Relaxed structures from a DFT study of these cases:
- an O vacancy near the interface of amorphous HfO2 on amorphous InGaZn4O7
- an O vacancy with added NH near the interface of amorphous HfO2 on amorphous InGaZn4O7

They can include metastable forms and reference structures, such as a clean host or a free molecule. Learned potentials proposed many of the starting structures, and made any amorphous part.

A periodic cell (Ga11HHf40In11NO156Zn44, charge +6), relaxed in r2SCAN:
264
Lattice="11 0 0 0 11 0 0 0 26.5684" pbc="T T T"
O 4.395 8.631 0.068
O 2.974 6.361 0.534
O 10.991 7.071 0.617
In 1.448 2.543 0.905
O 6.747 8.983 0.95
O 9.723 9.47 0.96
Zn 0.121 10.805 1.126
Zn 7.325 7.141 1.231
O 1.903 9.994 1.185
O 6.176 5.574 1.281
O 1.211 4.511 1.422
Zn 2.852 8.34 1.36
Zn 5.91 1.827 1.475
O 5.175 0.01 1.562
In 7.972 10.503 1.648
Zn 4.381 5.906 1.918
O 10.821 1.563 2.038
Zn 3.304 0.041 2.126
Zn 10.176 7.844 2.261
O 7.743 1.422 2.387
O 2.594 1.818 2.494
O 5.309 3.315 2.52
Zn 5.501 9.125 2.555
O 8.869 4.099 2.663
Zn 6.897 4.36 2.676
Ga 9.26 2.34 2.805
O 8.41 7.227 2.85
O 4.186 7.758 2.76
Zn 1.419 5.135 3.196
O 3.4 5.392 3.572
O 7.026 9.902 3.617
Zn 0.949 1.802 3.743
In 3.699 3.188 3.749
O 0.068 6.445 3.687
O 10.256 9.11 3.947
O 3.976 10.487 3.965
In 9.028 5.638 4.145
Zn 5.765 0.209 4.362
O 1.68 3.49 4.432
O 9.929 1.817 4.523
Ga 3.611 7.041 4.482
O 2.162 8.295 4.524
Zn 8.191 8.618 4.478
O 7.066 4.826 4.603
Zn 10.123 10.883 4.703
Ga 0.391 7.881 4.805
O 5.017 2.013 5.008
O 1.257 0.238 5.077
Ga 2.716 9.967 5.136
Zn 6.366 3.302 5.446
O 5.01 7.339 5.636
O 8.239 7.124 5.718
Zn 0.996 4.597 5.921
O 10.012 4.87 5.894
Zn 6.488 6.107 6.02
Zn 9.528 2.979 6.108
O 8.902 10.346 6.121
O 2.301 5.998 6.273
O 5.984 10.783 6.393
Ga 1.18 1.253 6.643
O 0.079 7.855 6.61
O 7.735 2.344 6.745
Zn 5.367 8.918 6.675
Zn 4.666 1.256 6.751
Ga 7.669 0.433 6.916
O 0.401 2.862 6.945
O 5.398 4.47 6.877
O 3.242 9.395 6.854
Zn 3.709 5.212 7.309
In 9.456 6.457 7.333
Zn 10.154 9.468 7.337
O 2.86 1.054 7.392
Zn 1.979 7.56 7.515
O 0.255 0.081 7.761
O 7.694 5.389 8.088
O 6.369 8.228 8.302
In 6.617 3.554 8.385
Ga 2.616 10.351 8.403
O 5.238 1.943 8.525
O 7.744 0.175 8.745
Zn 0.619 3.757 8.706
O 3.559 6.782 8.746
O 2.593 4 8.809
O 10.736 5.494 8.765
O 9.419 8.278 8.77
O 1.591 8.881 8.973
Zn 3.329 2.241 9.165
Zn 4.626 8.279 9.308
Zn 5.826 0.406 9.521
Ga 0.249 0.8 9.465
O 4.239 10.171 9.506
In 6.687 6.362 9.602
O 2.064 0.682 9.823
In 7.725 9.218 9.764
O 10.708 2.47 9.885
O 5.324 4.81 10.144
In 3.261 5.393 10.252
In 10.947 8.761 10.265
Zn 8.292 1.296 10.364
O 7.332 3.01 10.41
O 10.193 10.709 10.449
Ga 10.221 5.773 10.456
O 6.041 7.995 10.812
O 8.398 6.037 10.918
O 4.04 1.948 11.114
O 6.963 10.863 11.099
O 0.501 6.956 11.244
In 3.385 10.895 11.349
Zn 5.558 3.211 11.361
O 8.916 8.71 11.522
Zn 8.335 4.183 11.618
Zn 10.783 2.534 11.848
O 10.371 4.437 11.78
O 1.687 9.743 11.906
O 2.309 4.513 11.983
O 3.755 6.897 12.022
O 9.094 1.507 12.229
Zn 2.128 7.927 12.232
Zn 9.237 10.502 12.181
Zn 2.689 2.632 12.362
Ga 5.208 8.001 12.466
Zn 8.33 7.221 12.575
O 4.653 9.832 12.69
Zn 0.514 5.641 12.829
Zn 6.429 10.716 12.937
Zn 3.74 5.273 13.098
O 0.989 1.795 13.23
O 5.034 3.873 13.23
Zn 0.833 10.73 13.299
O 8.04 4.046 13.527
O 6.47 6.979 13.453
O 6.507 1.528 13.716
Ga 8.235 2.218 13.728
O 3.468 1.341 13.801
O 10.152 9.905 13.848
O 9.834 6.522 13.858
O 1.616 7.424 14.008
Zn 6.423 4.949 14.156
O 7.077 9.536 14.418
Zn 10.851 8.158 14.459
N 1.457 5.156 14.668
Zn 4.014 10.29 14.677
Hf 4.974 2.241 14.822
O 4.326 8.331 14.768
O 2.803 5.36 14.943
O 9.131 1.315 15.031
O 1.904 10.553 15.055
Hf 1.827 1.607 15.215
Hf 8.75 10.244 15.401
Hf 6.253 7.892 15.498
O 0.786 4.995 15.643
Hf 9.033 5.862 15.615
O 3.119 2.966 15.782
H 10.873 3.356 15.779
O 7.048 5.995 15.825
Hf 2.73 7.441 15.838
O 5.489 3.89 15.939
O 4.951 0.578 16.008
O 8.739 8.01 15.968
O 0.177 2.507 16.115
O 8.511 3.95 16.204
O 0.803 8.04 16.321
O 10.312 9.968 16.613
O 4.658 6.696 16.671
O 7.763 0.355 16.765
Hf 8.989 2.107 17.044
Hf 3.64 4.547 16.995
O 6.088 8.989 17.14
Hf 1.322 10.062 17.072
O 3.026 8.945 17.167
O 1.783 0.992 17.28
O 9.979 6.084 17.333
Hf 6.826 4.483 17.522
O 2.462 6.103 17.633
Hf 10.158 8.065 17.677
Hf 6.025 0.071 17.769
O 10.218 3.543 18.201
O 10.165 0.993 18.306
O 7.447 2.742 18.279
Hf 4.53 8.026 18.355
Hf 0.778 2.369 18.506
O 2.475 3.635 18.485
O 4.989 4.408 18.452
O 7.723 5.762 18.706
O 0.411 9.467 18.793
O 4.774 9.923 18.947
O 5.035 1.464 19.036
O 8.763 8.741 18.977
O 7.469 0.276 19.285
Hf 9.603 5.164 19.344
O 0.309 7.026 19.387
Hf 1.907 5.704 19.662
Hf 9.368 10.704 19.712
Hf 4.221 3.126 19.948
O 5.719 7.445 19.87
O 3.082 7.615 19.858
O 0.804 1.899 20.417
O 0.334 4.57 20.377
O 8.802 3.743 20.542
Hf 7.631 7.82 20.451
Hf 1.122 8.677 20.539
Hf 4.391 0.018 20.558
Hf 7.343 2.042 20.558
O 2.431 10.264 20.575
O 3.107 4.542 20.826
O 9.179 1.297 20.945
O 9.026 6.513 20.927
O 5.882 3.518 20.954
O 10.893 10.277 21.141
O 3.366 1.666 21.181
O 8.293 9.549 21.407
O 6.13 0.609 21.471
Hf 10.392 2.964 21.589
Hf 4.448 7.474 21.688
Hf 1.636 0.647 21.927
O 2.173 6.606 21.869
O 4.723 9.54 21.852
O 10.957 7.953 22.185
O 6.557 7.906 22.295
O 4.901 5.669 22.394
O 7.482 2.533 22.683
Hf 9.684 6.334 22.841
Hf 6.524 10.094 22.78
O 10.883 1.219 22.902
O 1.435 3.368 22.867
Hf 2.959 4.671 22.879
Hf 6.342 4.176 22.951
O 10.024 4.377 23.048
Hf 9.906 9.938 22.963
O 1.615 9.737 23.091
O 7.755 5.709 23.237
O 3.695 7.875 23.546
O 4.476 3.435 23.568
Hf 1.571 7.704 23.557
O 8.269 10.91 23.597
O 8.919 8.131 23.794
O 2.32 1.03 23.865
O 5.715 0.599 24.251
Hf 7.052 7.256 24.37
O 2.418 5.803 24.534
Hf 0.602 2.381 24.557
O 10.957 6.715 24.569
O 6.173 9.039 24.589
Hf 7.667 1.556 24.671
O 10.73 9.73 24.828
Hf 4.049 1.923 24.914
O 7.258 3.705 24.931
Zn 9.195 4.037 24.916
O 9.551 2.08 24.957
O 5.581 6.074 25.134
Hf 1.879 10.397 25.209
Hf 3.917 7.177 25.439
O 1.998 8.351 25.45
O 2.424 2.967 25.644
O 0.023 4.088 25.634
O 3.679 0.088 25.825
Hf 9.93 8.141 25.815
O 8.23 7.079 26.022
O 0.811 0.908 26.098
Hf 5.57 10.263 26.153
O 7.322 0.426 26.349
O 5.262 2.595 26.32
Zn 6.012 4.413 26.292
Hf 1.122 5.65 26.313

A periodic cell (Ga11HHf40In11NO156Zn44, charge +4, net moment 2 μB), relaxed in r2SCAN:
264
Lattice="11 0 0 0 11 0 0 0 26.5684" pbc="T T T"
O 4.422 8.646 0.069
O 2.988 6.391 0.549
O 0.003 7.077 0.62
In 1.45 2.561 0.895
O 6.769 9.004 0.941
O 9.74 9.482 0.962
Zn 0.134 10.822 1.121
Zn 7.335 7.157 1.216
O 1.91 10.013 1.228
O 6.185 5.587 1.285
Zn 2.865 8.362 1.345
O 1.242 4.53 1.431
O 5.181 0.026 1.547
Zn 5.908 1.846 1.472
In 7.988 10.53 1.63
Zn 4.393 5.935 1.925
O 10.827 1.586 2.04
Zn 3.315 0.069 2.133
Zn 10.185 7.869 2.262
O 7.757 1.451 2.365
O 2.598 1.846 2.497
O 5.316 3.329 2.535
Zn 5.518 9.158 2.531
O 8.869 4.126 2.68
Zn 6.895 4.384 2.697
Ga 9.267 2.366 2.809
O 8.415 7.253 2.843
O 4.208 7.791 2.765
Zn 1.43 5.168 3.204
O 3.413 5.428 3.588
O 7.036 9.938 3.607
Zn 0.955 1.83 3.748
O 0.075 6.476 3.69
In 3.702 3.215 3.76
O 10.265 9.142 3.951
O 3.977 10.518 3.973
In 9.018 5.675 4.157
Zn 5.768 0.216 4.386
O 1.682 3.524 4.436
O 9.933 1.846 4.528
Ga 3.643 7.083 4.487
O 2.177 8.32 4.545
Zn 8.191 8.658 4.483
O 7.057 4.856 4.623
Zn 10.123 10.911 4.722
Ga 0.4 7.91 4.812
O 5.014 2.03 5.014
O 1.261 0.27 5.091
Ga 2.722 10 5.152
Zn 6.36 3.325 5.47
O 8.238 7.164 5.711
O 5.026 7.369 5.661
Zn 0.985 4.627 5.934
O 9.998 4.902 5.896
Zn 9.523 3.009 6.122
Zn 6.492 6.119 6.085
O 8.886 10.376 6.125
O 2.281 6.021 6.308
O 5.984 10.805 6.405
O 0.066 7.889 6.609
Ga 1.17 1.284 6.662
Zn 5.342 8.941 6.739
Zn 4.66 1.279 6.761
O 7.732 2.38 6.754
Ga 7.663 0.469 6.941
O 0.403 2.904 6.947
O 5.352 4.467 6.872
O 3.263 9.443 6.866
In 9.435 6.502 7.342
O 2.849 1.082 7.41
Zn 3.678 5.221 7.357
Zn 10.148 9.503 7.354
Zn 1.965 7.572 7.543
O 0.198 0.146 7.759
O 7.609 5.481 8.038
In 6.573 3.615 8.42
O 6.335 8.279 8.371
Ga 2.628 10.377 8.432
O 5.234 1.968 8.519
Zn 0.616 3.791 8.727
O 7.736 0.216 8.765
O 2.591 4.036 8.828
O 10.684 5.504 8.754
O 3.546 6.818 8.784
O 9.398 8.315 8.768
O 1.548 8.929 8.933
Zn 3.319 2.269 9.183
Zn 4.604 8.3 9.427
Ga 0.237 0.828 9.48
O 4.219 10.198 9.546
Zn 5.791 0.463 9.573
In 6.671 6.416 9.647
O 2.05 0.696 9.838
In 7.698 9.264 9.792
O 10.705 2.5 9.886
O 5.338 4.811 10.089
In 3.29 5.418 10.302
In 10.937 8.785 10.278
Zn 8.268 1.337 10.386
O 7.334 3.06 10.425
Ga 10.198 5.803 10.459
O 10.191 10.731 10.461
O 8.372 6.061 10.912
O 5.994 8.008 10.913
O 4.058 1.954 11.081
O 6.926 10.903 11.112
O 0.487 6.971 11.201
Zn 5.559 3.242 11.386
In 3.362 10.923 11.406
O 8.881 8.751 11.51
Zn 8.338 4.221 11.672
O 10.357 4.465 11.75
Zn 10.78 2.573 11.864
O 1.676 9.694 11.87
O 2.311 4.498 11.956
O 3.746 6.845 12.026
O 9.082 1.535 12.23
Zn 2.13 7.89 12.215
Zn 9.229 10.534 12.192
Zn 2.69 2.651 12.35
Zn 8.265 7.277 12.583
Ga 5.14 7.971 12.617
O 4.613 9.855 12.74
Zn 0.563 5.639 12.845
Zn 6.413 10.701 12.956
O 0.965 1.692 13.148
O 5.041 3.855 13.207
Zn 3.596 5.237 13.259
Zn 0.816 10.691 13.263
O 6.478 6.944 13.502
O 8.084 4.065 13.591
O 3.433 1.408 13.742
O 6.543 1.518 13.732
Ga 8.262 2.225 13.769
O 9.713 6.588 13.789
O 10.144 9.864 13.828
O 1.556 7.179 13.908
Zn 6.386 4.939 14.161
N 0.746 4.323 14.383
Zn 10.845 8.087 14.39
O 7.079 9.521 14.396
O 4.368 8.215 14.697
Hf 4.971 2.222 14.783
Zn 4.031 10.178 14.756
O 9.196 1.293 15.025
O 1.915 10.567 14.989
O 3.333 5.458 15.096
Hf 1.778 1.632 15.159
O 0.218 4.863 15.39
Hf 8.745 10.22 15.381
Hf 9.108 5.713 15.531
Hf 6.338 7.821 15.574
Hf 2.702 7.248 15.716
O 3.135 2.87 15.821
O 7.124 5.915 15.832
O 4.939 0.527 15.953
O 5.559 3.787 15.956
O 8.665 8.034 15.982
H 0.028 3.408 16.119
O 8.507 3.873 16.235
O 0.771 7.979 16.217
O 0.182 2.455 16.258
O 10.318 9.951 16.584
O 7.753 0.384 16.726
O 4.889 6.743 16.809
Hf 3.676 4.515 16.873
O 3.037 8.861 17.049
Hf 1.358 9.985 16.976
Hf 9.01 2.077 17.055
O 6.108 9.05 17.14
O 1.815 0.903 17.262
O 9.869 6.068 17.335
Hf 6.84 4.51 17.548
O 2.477 6.057 17.553
Hf 10.13 8.044 17.6
Hf 6.013 0.078 17.724
O 10.163 0.946 18.334
O 7.488 2.767 18.337
O 10.272 3.526 18.266
Hf 4.502 8.047 18.31
O 4.995 4.379 18.428
Hf 0.816 2.28 18.475
O 2.441 3.633 18.493
O 0.462 9.396 18.725
O 7.691 5.787 18.816
O 4.7 9.974 18.887
O 5.069 1.48 19.04
O 8.787 8.704 18.975
O 7.465 0.255 19.255
Hf 9.63 5.17 19.34
O 0.303 6.944 19.333
Hf 1.916 5.625 19.554
Hf 9.346 10.673 19.709
O 3.032 7.555 19.807
Hf 4.228 3.139 19.909
O 5.678 7.492 19.884
O 0.812 1.881 20.422
O 0.329 4.596 20.446
Hf 7.624 7.753 20.404
Hf 4.406 0.015 20.538
Hf 7.348 2.046 20.509
Hf 1.129 8.623 20.462
O 8.801 3.747 20.566
O 2.447 10.201 20.609
O 3.128 4.568 20.809
O 9.169 1.28 20.936
O 9.056 6.504 20.946
O 5.879 3.508 20.959
O 3.36 1.647 21.146
O 10.904 10.24 21.112
O 8.294 9.514 21.392
O 6.15 0.595 21.452
Hf 10.394 2.958 21.559
Hf 4.428 7.465 21.668
O 4.75 9.525 21.826
Hf 1.642 0.625 21.904
O 2.272 6.629 21.93
O 0.01 7.916 22.164
O 6.583 7.883 22.287
O 4.935 5.681 22.397
O 7.49 2.52 22.681
Hf 6.558 10.063 22.732
Hf 9.724 6.298 22.831
O 10.903 1.221 22.89
O 1.476 3.401 22.884
Hf 6.361 4.163 22.934
Hf 2.986 4.702 22.863
Hf 9.929 9.908 22.94
O 10.052 4.337 23.078
O 1.589 9.758 23.135
O 7.79 5.682 23.245
O 4.497 3.447 23.569
Hf 1.602 7.72 23.561
O 3.731 7.919 23.569
O 8.295 10.891 23.574
O 2.335 1.048 23.849
O 8.957 8.104 23.772
O 5.725 0.613 24.253
Hf 7.071 7.252 24.336
Hf 0.619 2.408 24.529
Hf 7.694 1.545 24.63
O 2.454 5.816 24.555
O 10.992 6.715 24.574
O 6.217 9.05 24.576
O 10.715 9.737 24.834
Hf 4.059 1.932 24.901
O 7.263 3.689 24.94
Zn 9.2 4.03 24.93
O 9.57 2.08 24.95
O 5.605 6.09 25.143
Hf 1.877 10.418 25.191
Hf 3.942 7.191 25.438
O 2.013 8.375 25.466
O 2.429 2.974 25.64
O 0.032 4.093 25.662
O 3.684 0.091 25.813
Hf 9.946 8.138 25.805
O 8.24 7.091 26.01
O 0.818 0.922 26.094
Hf 5.585 10.279 26.124
O 7.333 0.44 26.334
O 5.232 2.62 26.338
Zn 6.017 4.42 26.287
Hf 1.142 5.663 26.312

A periodic cell (Ga11HHf40In11NO156Zn44, charge +5, net moment 1 μB), relaxed in r2SCAN:
264
Lattice="11 0 0 0 11 0 0 0 26.5684" pbc="T T T"
O 4.408 8.636 0.068
O 2.979 6.374 0.54
O 10.995 7.071 0.618
In 1.448 2.55 0.899
O 6.756 8.995 0.947
O 9.731 9.474 0.961
Zn 0.126 10.812 1.126
Zn 7.329 7.151 1.224
O 1.906 10.005 1.209
O 6.18 5.581 1.282
O 1.224 4.519 1.426
Zn 2.859 8.352 1.353
Zn 5.91 1.837 1.472
O 5.177 0.019 1.552
In 7.981 10.518 1.637
Zn 4.388 5.928 1.921
O 10.825 1.574 2.042
Zn 3.309 0.057 2.13
Zn 10.183 7.859 2.261
O 7.754 1.438 2.373
O 2.597 1.835 2.495
O 5.319 3.322 2.53
Zn 5.508 9.146 2.546
O 8.871 4.116 2.675
Zn 6.898 4.378 2.689
Ga 9.265 2.356 2.808
O 8.414 7.244 2.846
O 4.196 7.778 2.765
Zn 1.427 5.156 3.196
O 3.41 5.414 3.58
O 7.032 9.925 3.612
Zn 0.955 1.822 3.747
O 0.077 6.469 3.688
In 3.704 3.205 3.753
O 10.264 9.134 3.949
O 3.981 10.509 3.97
In 9.027 5.663 4.152
Zn 5.771 0.221 4.376
O 1.685 3.514 4.433
O 9.935 1.84 4.529
Ga 3.63 7.063 4.492
O 2.175 8.315 4.541
Zn 8.193 8.643 4.478
O 7.065 4.85 4.616
Zn 10.126 10.905 4.712
Ga 0.4 7.904 4.808
O 5.019 2.028 5.013
O 1.264 0.261 5.09
Ga 2.725 9.992 5.147
Zn 6.365 3.322 5.459
O 5.027 7.36 5.649
O 8.249 7.153 5.714
Zn 1.001 4.624 5.925
O 10.014 4.897 5.897
Zn 9.534 3.005 6.118
Zn 6.5 6.119 6.063
O 8.897 10.372 6.122
O 2.304 6.022 6.289
O 5.99 10.805 6.402
O 0.082 7.884 6.612
Ga 1.179 1.279 6.656
Zn 5.363 8.938 6.703
Zn 4.669 1.28 6.759
O 7.74 2.375 6.753
Ga 7.673 0.464 6.93
O 0.413 2.898 6.949
O 5.374 4.471 6.875
O 3.264 9.43 6.864
Zn 3.698 5.226 7.345
In 9.455 6.49 7.339
Zn 10.159 9.5 7.34
O 2.86 1.078 7.404
Zn 1.988 7.584 7.526
O 0.215 0.138 7.765
O 7.647 5.453 8.046
O 6.358 8.268 8.336
In 6.599 3.598 8.405
Ga 2.637 10.38 8.424
O 5.242 1.966 8.526
Zn 0.633 3.789 8.717
O 7.746 0.21 8.758
O 2.604 4.038 8.83
O 10.7 5.497 8.769
O 3.559 6.813 8.769
O 9.412 8.312 8.762
O 1.577 8.925 8.948
Zn 3.332 2.271 9.178
Zn 4.623 8.302 9.366
Zn 5.818 0.444 9.549
Ga 0.25 0.834 9.478
O 4.238 10.198 9.537
In 6.694 6.4 9.623
O 2.065 0.705 9.833
In 7.716 9.252 9.774
O 10.722 2.509 9.899
O 5.346 4.821 10.107
In 3.293 5.424 10.294
In 10.944 8.788 10.258
Zn 8.284 1.331 10.379
O 7.348 3.052 10.421
Ga 10.227 5.793 10.475
O 10.204 10.736 10.462
O 8.398 6.048 10.915
O 6.028 8.009 10.861
O 4.055 1.971 11.098
O 6.955 10.892 11.111
O 0.511 6.987 11.196
Zn 5.569 3.245 11.373
In 3.384 10.935 11.387
O 8.901 8.736 11.51
Zn 8.354 4.213 11.66
O 10.401 4.485 11.82
Zn 10.793 2.575 11.863
O 1.692 9.751 11.897
O 2.318 4.529 11.982
O 3.757 6.873 12.022
O 9.1 1.535 12.23
Zn 2.159 7.95 12.22
Zn 9.227 10.526 12.181
Zn 2.712 2.673 12.373
Ga 5.182 7.985 12.534
Zn 8.301 7.254 12.576
O 4.638 9.844 12.717
Zn 0.621 5.701 12.82
Zn 6.428 10.701 12.95
O 0.968 1.778 13.222
O 5.028 3.859 13.209
Zn 3.658 5.28 13.238
Zn 0.808 10.742 13.273
O 6.476 6.955 13.474
O 8.057 4.055 13.565
O 6.538 1.513 13.727
O 3.447 1.381 13.759
Ga 8.257 2.222 13.752
O 9.749 6.566 13.823
O 10.142 9.892 13.835
O 1.556 7.239 13.904
Zn 6.393 4.931 14.153
Zn 10.845 8.123 14.395
O 7.069 9.517 14.413
N 1.156 4.596 14.612
O 4.328 8.24 14.709
Zn 4.017 10.21 14.712
Hf 4.981 2.219 14.795
O 9.171 1.301 15.033
O 1.915 10.549 15.006
O 3.091 5.386 15.056
Hf 1.818 1.603 15.198
O 0.401 4.939 15.449
Hf 8.742 10.226 15.394
Hf 6.257 7.853 15.529
Hf 9.019 5.837 15.577
Hf 2.691 7.286 15.746
O 3.161 2.856 15.849
O 7.046 5.958 15.838
O 5.539 3.825 15.933
O 4.946 0.526 15.96
O 8.687 8.004 15.978
H 0.006 3.408 16.137
O 0.195 2.466 16.214
O 8.523 3.932 16.227
O 0.777 7.99 16.227
O 10.307 9.94 16.597
O 7.754 0.371 16.741
O 4.725 6.715 16.746
Hf 3.648 4.519 16.908
Hf 9.002 2.096 17.045
Hf 1.347 9.989 17.005
O 3.017 8.864 17.096
O 6.091 9.014 17.134
O 1.804 0.908 17.277
O 9.915 6.072 17.332
Hf 6.825 4.485 17.542
O 2.38 6.013 17.541
Hf 10.142 8.045 17.642
Hf 6.012 0.073 17.74
O 10.267 3.528 18.23
O 10.148 0.958 18.32
O 7.469 2.745 18.304
Hf 4.505 8.041 18.322
O 4.981 4.392 18.431
Hf 0.802 2.285 18.492
O 2.451 3.612 18.491
O 0.452 9.406 18.745
O 7.698 5.763 18.764
O 4.71 9.959 18.895
O 5.057 1.474 19.034
O 8.774 8.71 18.976
O 7.453 0.249 19.268
Hf 9.613 5.16 19.339
O 0.29 6.965 19.354
Hf 1.897 5.635 19.575
Hf 9.343 10.679 19.712
O 3.042 7.548 19.79
Hf 4.215 3.131 19.92
O 5.688 7.477 19.876
O 0.799 1.874 20.424
O 0.321 4.579 20.423
Hf 7.618 7.778 20.431
Hf 4.394 0.011 20.541
Hf 7.334 2.036 20.53
O 8.798 3.731 20.544
Hf 1.123 8.625 20.495
O 2.439 10.204 20.605
O 3.107 4.556 20.812
O 9.162 1.276 20.942
O 9.032 6.497 20.937
O 5.873 3.509 20.952
O 3.351 1.646 21.149
O 10.893 10.239 21.118
O 8.284 9.524 21.396
O 6.13 0.598 21.462
Hf 10.385 2.953 21.572
Hf 4.42 7.459 21.67
O 4.739 9.521 21.824
Hf 1.634 0.62 21.916
O 2.238 6.641 21.894
O 10.982 7.92 22.172
O 6.566 7.886 22.293
O 4.913 5.671 22.391
O 7.481 2.523 22.676
Hf 9.701 6.306 22.834
Hf 6.535 10.07 22.754
O 10.89 1.209 22.894
O 1.452 3.384 22.875
Hf 6.346 4.164 22.939
Hf 2.969 4.684 22.866
Hf 9.916 9.915 22.951
O 10.03 4.346 23.063
O 1.587 9.747 23.124
O 7.768 5.688 23.241
O 4.479 3.438 23.563
Hf 1.585 7.711 23.561
O 3.714 7.901 23.559
O 8.278 10.894 23.579
O 8.936 8.111 23.779
O 2.325 1.036 23.853
O 5.716 0.602 24.25
Hf 7.058 7.25 24.349
Hf 0.608 2.392 24.54
O 2.434 5.808 24.539
Hf 7.678 1.544 24.645
O 10.972 6.71 24.571
O 6.195 9.042 24.583
O 10.713 9.731 24.833
Hf 4.05 1.925 24.907
O 9.558 2.075 24.948
O 7.254 3.689 24.933
Zn 9.192 4.028 24.924
O 5.589 6.077 25.135
Hf 1.873 10.406 25.201
Hf 3.928 7.183 25.437
O 2.003 8.361 25.46
O 2.422 2.968 25.64
O 0.023 4.087 25.648
O 3.678 0.087 25.817
Hf 9.934 8.134 25.81
O 8.23 7.083 26.014
O 0.811 0.914 26.095
Hf 5.575 10.269 26.138
O 7.325 0.433 26.339
O 5.238 2.608 26.33
Zn 6.011 4.415 26.289
Hf 1.129 5.654 26.311
